Simulation summary

formula & symmetry & case & measured & method & remark & result \\
\hline
Ru2CoNiAl4 & P4/mmm & P4/mmm order with 100% unlike pairs & - & r²SCAN & - & unit cell dimension a 4.123 Å; lattice parameter c 5.827 Å; volumetric mass density 7.170 g/cm^3; average nearest-neighbor distance 2.515 Å \\
HgAuZr$_4$C$_2$ & P-6m2 & - & - & MS-B86bl & - & formation enthalpy -0.73 eV atom⁻¹ \\
C$_{11}$H$_{20}$N$_2$O$_3$ & P1 & - & - & rVV10 & - & formation enthalpy -0.35 eV atom⁻¹ \\
Ga3B2Sb5 & I-4m2 & - & - & r²SCAN & - & formation enthalpy 0.12 eV atom⁻¹ \\
KInCl3 & R3 & - & - & WC & - & harmonic mean of the directional hole effective masses 1.366 m0 \\
Zn$_2$HgMgTeSe$_3$ & Cm & ε$_{biax}$ = -1.5% in the (001) plane & - & PBEsol & - & calculated band gap 0.77 eV \\
GeSe2 & P41212 & - & GeSe2 (P21/c): band gap 2.5 eV (crystalline) & evGW@r2SCAN & - & calculated minimum vertical band gap 3.055 eV \\
OF2 & Pnma & at 8 GPa & - & HSEsol & - & calculated band gap 4.75 eV \\
Ga$_6$CoCa & P4/mmm & - & - & MACE-MPA-0 (machine-learned potential) & - & polycrystalline shear modulus in the Voigt-Reuss-Hill approximation 31.52 GPa; Young's modulus (Voigt–Reuss–Hill average) 80.95 GPa; c$_{11}$ 105.9 GPa; c$_{12}$ 31.46 GPa; c$_{13}$ 45.81 GPa; c$_{33}$ 105.6 GPa \\
Sn2MgO3 & Pmn21 & +2% biaxial strain in the (001) plane & - & LAK & - & strong optical absorption onset E$_{onset}$ at 10 μm⁻¹ 2.220 eV; power reflection coefficient at 589 nm 24.54 %; extinction coefficient at 589 nm 0.287; refractive index at 193 nm 1.669; extinction coefficient at 193 nm 1.000 \\
YS$_2$ & P2$_1$/c & - & - & r²SCAN & - & harmonic mean of the directional hole effective masses 0.348 m0; polycrystalline shear modulus in the Voigt-Reuss-Hill approximation 47.66 GPa; Young's modulus (Voigt–Reuss–Hill average) 120.4 GPa; Poisson's ratio (Voigt–Reuss–Hill average) 0.263; polycrystalline longitudinal sound velocity 5.950 km s⁻¹ \\
CuCo$_3$NbTa & R3m & - & - & PBEsol+DMFT & - & largest screened d-shell local moment in the paramagnetic phase 0.259 μB; instantaneous d-shell moment (maximum over sites) 1.759 μB; mass enhancement factor 1.367 \\
C$_{16}$H$_{28}$N$_2$S$_2$Zn & C2 & - & - & r²SCAN & - & harmonic mean of the directional hole effective masses 2.438 m0 \\
Pb$_4$SSe$_2$Te & R3m & - & - & PBEsol & doubtful: the gap is so narrow that the bands may be inverted & harmonic mean of the directional hole effective masses 0.103 m0 \\
SrN$_6$ & P2$_1$/m & - & - & PBEsol & - & median of the optical transition energies 5.692 eV \\
AuCl$_3$ & P2$_1$/c & ε$_{biax}$ = +0.75% in the (001) plane & - & rev-vdW-DF2 & - & median of the optical transition energies 3.839 eV; ΔE vs. the undeformed cell -0.006 meV per atom; ⟨σ$_∥$⟩ (tension positive) 0.107 GPa \\
TlLi$_2$ICl$_2$ & I-42m & - & - & rMS-RPBEl & doubtful & average electron effective mass 0.86 m0 \\
BaAs$_2$Nb$_2$O$_9$ & I4/mmm & - & - & HSE06+D3(BJ) & - & strong optical absorption onset E$_{onset}$ at 10 μm⁻¹ 3.917 eV; power reflection coefficient at 589 nm 18.61 %; refractive index at 589 nm 2.517; extinction coefficient at 589 nm 0.000; refractive index at 193 nm 2.067; extinction coefficient at 193 nm 1.860 \\
ZnRu$_2$Mo & Fm-3m & - & - & AM05 & - & formation enthalpy -0.03 eV atom⁻¹ \\
C10H8N6 & P21 & at 0.5 GPa & - & HSE06+D3 & doubtful & harmonic mean of the directional hole effective masses 8.528 m0 \\
SnZnMn$_6$N$_2$ & P4/mmm & uniaxially strained by +1% along [100] & - & r²SCAN & - & magnetization M 2.07 μ_B/atom \\
PtSn$_2$Se$_5$S & Cm & - & - & r2SCAN+rVV10 & doubtful: it includes the strain energy of another functional's geometry & formation enthalpy -0.48 eV atom⁻¹ \\
HgAg$_2$SiS$_4$ & Pmn2$_1$ & - & - & r²SCAN & - & average electron effective mass 0.20 m0 \\
Mn$_3$GeSn$_2$ & P6/mmm & FM state & - & MGGAC & - & DOS near E$_F$ (about ±0.4 eV) 0.643 states/eV per atom; spin polarisation near the Fermi level -30.39 %; maximum local spin moment 3.348 μB \\